With harmonic transition-state theory on RPBE//rev-vdW-DF2, we obtain for the loss of the CH₃CH(CH₃)O ligand from Al(CH₃CH(CH₃)O)Cl₂* to form AlCl₂* and CH₃CH(CH₃)O* on the Al-terminated (110) surface of Al₃Ti a log10(k<sub>f</sub>/s⁻¹) at 200 °C of 3.7, a log10(k<sub>f</sub>/s⁻¹) at 300 °C of 5.3, a log10(k<sub>f</sub>/s⁻¹) at 400 °C of 6.4, a common logarithm of the rate constant of the back reaction in s⁻¹ per site, at 300 °C and unit coverages of 8.1 and a log10 γ at 300 °C, γ = reaction probability per gas-surface collision of -0.7.
Calculations on the surface reaction Al(N(CH<sub>3</sub>)<sub>2</sub>)3Cl(ads) → Al(N(CH<sub>3</sub>)<sub>2</sub>)2Cl(ads) + N(CH<sub>3</sub>)<sub>2</sub>(ads) on NiAl(110) with mixed Al/Ni termination with harmonic transition-state theory on r2SCAN+rVV10//rev-vdW-DF2 (remark: the same calculation in rev-vdW-DF2 missed its lab check on barriers) yield a log10(k<sub>f</sub>/s⁻¹) at 200 °C of 11.5, a log10(k<sub>f</sub>/s⁻¹) at 300 °C of 11.7, a log10(k<sub>f</sub>/s⁻¹) at 400 °C of 11.9 and a common logarithm of the rate constant of the back reaction in s⁻¹ per site, at 300 °C and unit coverages of 5.4.
With harmonic transition-state theory on RPBE//rev-vdW-DF2, we obtain for AlHCl* → AlH* + Cl* on Al/Rh-terminated RhAl(110) (remark: a bond is so stretched that an adsorbate may be little more than its pieces) a log10(k<sub>f</sub>/s⁻¹) at 200 °C of 1.6, a log10(k<sub>f</sub>/s⁻¹) at 300 °C of 3.5 and a log10(k<sub>f</sub>/s⁻¹) at 400 °C of 4.8.
With harmonic transition-state theory on r2SCAN+rVV10//rev-vdW-DF2, we obtain for the reaction C2* → 2 C* on Al/Sc-terminated Al3Sc(111) precovered with 13.8 Al per nm² (1.16 nm² cell) (remark: the same calculation in rev-vdW-DF2 missed its lab check on clean surfaces' barriers) a log10(k<sub>f</sub>/s⁻¹) at 200 °C of 9.9, a log10(k<sub>f</sub>/s⁻¹) at 300 °C of 10.5, a log10(k<sub>f</sub>/s⁻¹) at 400 °C of 10.9 and a common logarithm of the rate constant of the back reaction in s⁻¹ per site, at 300 °C and unit coverages of -0.1.
With harmonic transition-state theory on RPBE//rev-vdW-DF2, we obtain for the reaction Rh(acac)(cod)* → Rh(CH3C(O)CHC(CH2)O)(cod)* + H* on Rh(111) precovered with 10.2 H per nm² (1.57 nm² cell, acac: acetylacetonate, cod: 1,5-cyclooctadiene) (remark: may be too fast, as any rise to the separated fragments isn't counted; the reactant is unbound in this method, so this means little) a log10(k<sub>f</sub>/s⁻¹) at 200 °C of 7.1, a log10(k<sub>f</sub>/s⁻¹) at 300 °C of 8.2 and a log10(k<sub>f</sub>/s⁻¹) at 400 °C of 9.0.
With harmonic transition-state theory on rev-vdW-DF2, we obtain for the reaction Ti(cyclo[CCHCHCHCHCH])(C6H6)* → Ti(C6H6)* + cyclo[CCHCHCHCHCH]* on Si-terminated C49-TiSi2(021) (axes a < c < b) (remark: this method missed its lab check on barriers) a log10(k<sub>f</sub>/s⁻¹) at 200 °C of 7.6, a log10(k<sub>f</sub>/s⁻¹) at 300 °C of 8.7, a log10(k<sub>f</sub>/s⁻¹) at 400 °C of 9.4 and a common logarithm of the rate constant of the back reaction in s⁻¹ per site, at 300 °C and unit coverages of -1.2.
With harmonic transition-state theory on optB88-vdW//rev-vdW-DF2, we obtain for the dissociation of adsorbed Al(C<sub>2</sub>H<sub>5</sub>)<sub>2</sub>F into adsorbed Al(C<sub>2</sub>H<sub>5</sub>)F and C<sub>2</sub>H<sub>5</sub> on the Al-terminated RuAl(100) surface (remark: the same calculation in rev-vdW-DF2 missed its lab check on barriers) a log10(k<sub>f</sub>/s⁻¹) at 200 °C of 4.3, a log10(k<sub>f</sub>/s⁻¹) at 300 °C of 5.8, a log10(k<sub>f</sub>/s⁻¹) at 400 °C of 6.8, a common logarithm of the rate constant of the back reaction in s⁻¹ per site, at 300 °C and unit coverages of 8.3 and a log10 γ at 300 °C, γ = reaction probability per gas-surface collision of 0.0.
Calculations on the surface step MoCl<sub>5</sub>* + SiCl<sub>3</sub>* → MoCl<sub>4</sub>* + SiCl<sub>4</sub>* on the silicon-terminated (110) face of Mo<sub>3</sub>Si with harmonic transition-state theory on optB88-vdW//rev-vdW-DF2 (remark: the same calculation in rev-vdW-DF2 missed its lab check on barriers) yield a log10 of the forward rate constant in s⁻¹ at 200 °C, per site at unit coverages of 5.9, a log10 of the forward rate constant in s⁻¹ at 300 °C, per site at unit coverages of 7.1 and a log10 of the forward rate constant in s⁻¹ at 400 °C, per site at unit coverages of 7.9.
Calculations on *Al(CH<sub>3</sub>)<sub>2</sub>I → *Al(CH<sub>3</sub>)<sub>2</sub> + *I over Cu(111) with harmonic transition-state theory on r2SCAN+rVV10//rev-vdW-DF2 (remark: the same calculation in rev-vdW-DF2 missed its lab check on barriers; no saddle was found on the path) yield a log10(k<sub>f</sub>/s⁻¹) at 200 °C of 13.0, a log10(k<sub>f</sub>/s⁻¹) at 300 °C of 13.1, a log10(k<sub>f</sub>/s⁻¹) at 400 °C of 13.1, a common logarithm of the rate constant of the back reaction in s⁻¹ per site, at 300 °C and unit coverages of 12.8 and a log10 γ at 300 °C, γ = reaction probability per gas-surface collision of 0.0.
Calculations on CH<sub>3</sub>N(C)CH<sub>2</sub>C* → CH<sub>3</sub>NC* + CH<sub>2</sub>C* on Al/Co-terminated CoAl(110) with harmonic transition-state theory on optB88-vdW//rev-vdW-DF2 (remark: the same calculation in rev-vdW-DF2 missed its lab check on barriers) yield a log10(k<sub>f</sub>/s⁻¹) at 200 °C of 5.1, a log10(k<sub>f</sub>/s⁻¹) at 300 °C of 6.8, a log10(k<sub>f</sub>/s⁻¹) at 400 °C of 8.0 and a common logarithm of the rate constant of the back reaction in s⁻¹ per site, at 300 °C and unit coverages of 3.0.
With harmonic transition-state theory on RPBE//rev-vdW-DF2, we obtain for the elementary step RuF<sub>2</sub>(ads) + H(ads) → RuF(ads) + HF(ads) on CsCl-type RuSi(110) with Ru/Si termination a log10 of the forward rate constant in s⁻¹ at 200 °C, per site at unit coverages of 7.5, a log10 of the forward rate constant in s⁻¹ at 300 °C, per site at unit coverages of 8.5, a log10 of the forward rate constant in s⁻¹ at 400 °C, per site at unit coverages of 9.2 and a common logarithm of the rate constant of the back reaction in s⁻¹ per site, at 300 °C and unit coverages of 3.5.
Calculations on *BH<sub>2</sub>F → *BH<sub>2</sub> + *F over Ru(0001) with harmonic transition-state theory on optB88-vdW//rev-vdW-DF2 (remark: the same calculation in rev-vdW-DF2 missed its lab check on barriers; a bond is so stretched that an adsorbate may be little more than its pieces) yield a log10(k<sub>f</sub>/s⁻¹) at 200 °C of -1.9, a log10(k<sub>f</sub>/s⁻¹) at 300 °C of 0.6 and a log10(k<sub>f</sub>/s⁻¹) at 400 °C of 2.3.
With harmonic transition-state theory on rev-vdW-DF2, we obtain for SiFCH<sub>3</sub>(a) → CH<sub>3</sub>(a) + SiF(a) at the Si-terminated MoSi<sub>2</sub>(112) surface, tetragonal polymorph (remark: this method missed its lab check on barriers) a log10(k<sub>f</sub>/s⁻¹) at 200 °C of 0.6, a log10(k<sub>f</sub>/s⁻¹) at 300 °C of 2.7 and a log10(k<sub>f</sub>/s⁻¹) at 400 °C of 4.2.
Calculations on the conversion of adsorbed CH<sub>3</sub>C(O)NCH<sub>2</sub> and adsorbed oxygen into adsorbed CH<sub>3</sub>C(O)NCH and adsorbed OH on Ni(111) with harmonic transition-state theory on RPBE//rev-vdW-DF2 yield a log10 of the forward rate constant in s⁻¹ at 200 °C, per site at unit coverages of -0.6, a log10 of the forward rate constant in s⁻¹ at 300 °C, per site at unit coverages of 1.8, a log10 of the forward rate constant in s⁻¹ at 400 °C, per site at unit coverages of 3.6 and a common logarithm of the rate constant of the back reaction in s⁻¹ per site, at 300 °C and unit coverages of 4.2.
Calculations on the reaction Ir(acac)3* + O* → Ir(acac)2* + CH3C(O)2CHC(CH3)O* on Ir(111) precovered with 5.0 O per nm² (1.61 nm² cell, acac: acetylacetonate) with harmonic transition-state theory on RPBE//rev-vdW-DF2 (remark: the barrier may be too low, as DFT didn't follow the whole path; the path may rise further; only an estimate, as no saddle converged; may be too fast, as any rise to the separated fragments isn't counted) yield a log10 of the forward rate constant in s⁻¹ at 200 °C, per site at unit coverages of -15.5, a log10 of the forward rate constant in s⁻¹ at 300 °C, per site at unit coverages of -10.5 and a log10 of the forward rate constant in s⁻¹ at 400 °C, per site at unit coverages of -7.0.
With harmonic transition-state theory on RPBE//rev-vdW-DF2, we obtain for splitting of CH<sub>2</sub>OH* into CH<sub>2</sub>* and OH* on Al-terminated γ-TiAl(110) a log10(k<sub>f</sub>/s⁻¹) at 200 °C of 6.7, a log10(k<sub>f</sub>/s⁻¹) at 300 °C of 7.7, a log10(k<sub>f</sub>/s⁻¹) at 400 °C of 8.5 and a common logarithm of the rate constant of the back reaction in s⁻¹ per site, at 300 °C and unit coverages of -6.1.
With harmonic transition-state theory on optB88-vdW//rev-vdW-DF2, we obtain for the reaction MoCp(CO)2(NO)* → MoCp(CO)2* + NO* on Mo(111) (remark: the same calculation in rev-vdW-DF2 missed its lab check on barriers; it probably has a faster way to split) a log10(k<sub>f</sub>/s⁻¹) at 200 °C of 12.3, a log10(k<sub>f</sub>/s⁻¹) at 300 °C of 12.4, a log10(k<sub>f</sub>/s⁻¹) at 400 °C of 12.4, a common logarithm of the rate constant of the back reaction in s⁻¹ per site, at 300 °C and unit coverages of 12.1 and a log10 γ at 300 °C, γ = reaction probability per gas-surface collision of 0.0.
Calculations on the dissociation step *CNH → *NH + *C on the (100) facet of TiN terminated by both N and Ti with harmonic transition-state theory on rev-vdW-DF2 (remark: this method missed its lab check on barriers) yield a log10(k<sub>f</sub>/s⁻¹) at 200 °C of -2.3, a log10(k<sub>f</sub>/s⁻¹) at 300 °C of 0.5, a log10(k<sub>f</sub>/s⁻¹) at 400 °C of 2.4 and a common logarithm of the rate constant of the back reaction in s⁻¹ per site, at 300 °C and unit coverages of 7.9.
With harmonic transition-state theory on optB88-vdW//rev-vdW-DF2, we obtain for the elementary step CH<sub>3</sub>NHCH* → CH<sub>3</sub>NHC* + H* on the Ni-terminated (100) surface of δ-Ni<sub>2</sub>Si (axes b < a < c) (remark: the same calculation in rev-vdW-DF2 missed its lab check on barriers) a log10(k<sub>f</sub>/s⁻¹) at 200 °C of 6.9, a log10(k<sub>f</sub>/s⁻¹) at 300 °C of 8.2, a log10(k<sub>f</sub>/s⁻¹) at 400 °C of 9.1 and a common logarithm of the rate constant of the back reaction in s⁻¹ per site, at 300 °C and unit coverages of 11.1.
With harmonic transition-state theory on optB88-vdW//rev-vdW-DF2, we obtain for the dissociation step *CHCCCHCHC → *CHCHCCCH + *C on the (111) facet of NiSi terminated by both Ni and Si (remark: the same calculation in rev-vdW-DF2 missed its lab check on barriers) a log10(k<sub>f</sub>/s⁻¹) at 200 °C of -0.1, a log10(k<sub>f</sub>/s⁻¹) at 300 °C of 2.3 and a log10(k<sub>f</sub>/s⁻¹) at 400 °C of 3.9.
Calculations on the surface reaction Nb(CH<sub>3</sub>)<sub>3</sub>Cl<sub>2</sub>_ads + H_ads → Nb(CH<sub>3</sub>)<sub>3</sub>Cl_ads + HCl_ads on Si-terminated NbSi<sub>2</sub>(10-12) with harmonic transition-state theory on r2SCAN+rVV10//rev-vdW-DF2 (remark: the same calculation in rev-vdW-DF2 missed its lab check on barriers; a lower path, on which other bonds change too, may exist) yield a log10 of the forward rate constant in s⁻¹ at 200 °C, per site at unit coverages of -5.8, a log10 of the forward rate constant in s⁻¹ at 300 °C, per site at unit coverages of -2.3, a log10 of the forward rate constant in s⁻¹ at 400 °C, per site at unit coverages of 0.1 and a common logarithm of the rate constant of the back reaction in s⁻¹ per site, at 300 °C and unit coverages of 3.7.
With harmonic transition-state theory on RPBE//rev-vdW-DF2, we obtain for CH<sub>3</sub>N(CH)N(ads) → CH<sub>3</sub>NN(ads) + CH(ads) on Pt(111) a log10(k<sub>f</sub>/s⁻¹) at 200 °C of 6.9, a log10(k<sub>f</sub>/s⁻¹) at 300 °C of 8.1, a log10(k<sub>f</sub>/s⁻¹) at 400 °C of 9.0 and a common logarithm of the rate constant of the back reaction in s⁻¹ per site, at 300 °C and unit coverages of 1.0.
With harmonic transition-state theory on rev-vdW-DF2, we obtain for the reaction Si2H6* + I* → SiH3SiH2* + HI* on Si-terminated ZrSi2(021) (axes c < a < b) (remark: this method missed its lab check on barriers; a pose with a barely broken bond is lower; the path may rise further; only an estimate, as no saddle converged) a log10 of the forward rate constant in s⁻¹ at 200 °C, per site at unit coverages of 2.0, a log10 of the forward rate constant in s⁻¹ at 300 °C, per site at unit coverages of 3.8 and a log10 of the forward rate constant in s⁻¹ at 400 °C, per site at unit coverages of 5.1.
With harmonic transition-state theory on r2SCAN+rVV10//rev-vdW-DF2, we obtain for Al(CH<sub>3</sub>CH(CH<sub>2</sub>)CH<sub>3</sub>)Cl* → AlCl* + CH<sub>3</sub>CH(CH<sub>2</sub>)CH<sub>3</sub>* on the Al-terminated Al<sub>3</sub>Ta(110) surface (remark: the same calculation in rev-vdW-DF2 missed its lab check on barriers; no saddle, and the path may rise further) a log10(k<sub>f</sub>/s⁻¹) at 200 °C of 4.8, a log10(k<sub>f</sub>/s⁻¹) at 300 °C of 6.3, a log10(k<sub>f</sub>/s⁻¹) at 400 °C of 7.4 and a common logarithm of the rate constant of the back reaction in s⁻¹ per site, at 300 °C and unit coverages of 13.1.
Calculations on cyclo[C(CH<sub>2</sub>CH<sub>3</sub>)CH<sub>2</sub>CH<sub>2</sub>CH<sub>2</sub>CH<sub>2</sub>]* -> cyclo[C(CH<sub>2</sub>CH<sub>3</sub>)CH<sub>2</sub>CH<sub>2</sub>CH<sub>2</sub>CH]* + H* on Si-terminated CoSi<sub>2</sub>(111) with harmonic transition-state theory on optB88-vdW//rev-vdW-DF2 (remark: the same calculation in rev-vdW-DF2 missed its lab check on barriers) yield a log10(k<sub>f</sub>/s⁻¹) at 200 °C of 3.2, a log10(k<sub>f</sub>/s⁻¹) at 300 °C of 5.0, a log10(k<sub>f</sub>/s⁻¹) at 400 °C of 6.3 and a common logarithm of the rate constant of the back reaction in s⁻¹ per site, at 300 °C and unit coverages of 5.0.
Calculations on *CH<sub>3</sub>NH<sub>2</sub> → *CH<sub>2</sub>NH<sub>2</sub> + *H over W(110) with harmonic transition-state theory on rev-vdW-DF2 (remark: this method missed its lab check on barriers) yield a log10(k<sub>f</sub>/s⁻¹) at 200 °C of 6.2, a log10(k<sub>f</sub>/s⁻¹) at 300 °C of 7.2, a log10(k<sub>f</sub>/s⁻¹) at 400 °C of 8.0, a common logarithm of the rate constant of the back reaction in s⁻¹ per site, at 300 °C and unit coverages of 1.4 and a log10 γ at 300 °C, γ = reaction probability per gas-surface collision of 0.0.
With harmonic transition-state theory on RPBE//rev-vdW-DF2, we obtain for CH<sub>3</sub>NH<sub>2</sub>* → CH<sub>2</sub>NH<sub>2</sub>* + H* on Al/Ir-terminated IrAl(110) a log10(k<sub>f</sub>/s⁻¹) at 200 °C of 3.0, a log10(k<sub>f</sub>/s⁻¹) at 300 °C of 4.6, a log10(k<sub>f</sub>/s⁻¹) at 400 °C of 5.8, a common logarithm of the rate constant of the back reaction in s⁻¹ per site, at 300 °C and unit coverages of 3.4 and a log10 γ at 300 °C, γ = reaction probability per gas-surface collision of -8.6.
Calculations on the dissociation of adsorbed SiCl<sub>2</sub>N(CH<sub>3</sub>)<sub>2</sub> into adsorbed N(CH<sub>3</sub>)<sub>2</sub> and SiCl<sub>2</sub> on the Si-terminated NiSi<sub>2</sub>(111) surface with harmonic transition-state theory on r2SCAN+rVV10//rev-vdW-DF2 (remark: the same calculation in rev-vdW-DF2 missed its lab check on barriers) yield a log10(k<sub>f</sub>/s⁻¹) at 200 °C of 6.3, a log10(k<sub>f</sub>/s⁻¹) at 300 °C of 7.2, a log10(k<sub>f</sub>/s⁻¹) at 400 °C of 7.8 and a common logarithm of the rate constant of the back reaction in s⁻¹ per site, at 300 °C and unit coverages of 8.6.
With harmonic transition-state theory on r2SCAN+rVV10//rev-vdW-DF2, we obtain for cleavage of CH<sub>3</sub>NH* into CH<sub>3</sub>* and NH* on MnP-type RhSi(011) terminated by Si (axis convention b < a < c) (remark: the same calculation in rev-vdW-DF2 missed its lab check on barriers) a log10(k<sub>f</sub>/s⁻¹) at 200 °C of -18.0, a log10(k<sub>f</sub>/s⁻¹) at 300 °C of -12.7, a log10(k<sub>f</sub>/s⁻¹) at 400 °C of -9.0 and a common logarithm of the rate constant of the back reaction in s⁻¹ per site, at 300 °C and unit coverages of -9.1.
Calculations on CH<sub>3</sub>CN* → CH<sub>2</sub>CN* + H* on Co/Si-terminated CoSi(100) with harmonic transition-state theory on r2SCAN+rVV10//rev-vdW-DF2 (remark: the same calculation in rev-vdW-DF2 missed its lab check on barriers; the slab's lower magnetic state isn't used) yield a log10(k<sub>f</sub>/s⁻¹) at 200 °C of 1.3, a log10(k<sub>f</sub>/s⁻¹) at 300 °C of 3.3, a log10(k<sub>f</sub>/s⁻¹) at 400 °C of 4.7, a common logarithm of the rate constant of the back reaction in s⁻¹ per site, at 300 °C and unit coverages of 8.0 and a log10 γ at 300 °C, γ = reaction probability per gas-surface collision of -0.5.
Calculations on the reaction Hf(NH)Br* → Hf(NH)* + Br* on Hf/N-terminated HfN(100) with harmonic transition-state theory on r2SCAN+rVV10//rev-vdW-DF2 (remark: the same calculation in rev-vdW-DF2 missed its lab check on barriers; the program warned about an electronic state) yield a log10(k<sub>f</sub>/s⁻¹) at 200 °C of 3.0, a log10(k<sub>f</sub>/s⁻¹) at 300 °C of 4.7, a log10(k<sub>f</sub>/s⁻¹) at 400 °C of 5.9 and a common logarithm of the rate constant of the back reaction in s⁻¹ per site, at 300 °C and unit coverages of 11.3.
With harmonic transition-state theory on optB88-vdW//rev-vdW-DF2, we obtain for the reaction Ta(CH3O)* → Ta* + CH3O* on N-terminated ε-TaN(10-11) (remark: the same calculation in rev-vdW-DF2 missed its lab check on barriers) a log10(k<sub>f</sub>/s⁻¹) at 200 °C of -0.8, a log10(k<sub>f</sub>/s⁻¹) at 300 °C of 1.4, a log10(k<sub>f</sub>/s⁻¹) at 400 °C of 3.0 and a common logarithm of the rate constant of the back reaction in s⁻¹ per site, at 300 °C and unit coverages of 6.9.